First-principles data

MACE-MPA-0 (machine-learned potential) run on SiSn (space group Pmma, #51), -3% uniaxial strain along [010], other dimensions held (remark: without LO-TO splitting) finished: highest Γ-point phonon frequency = 402 cm-1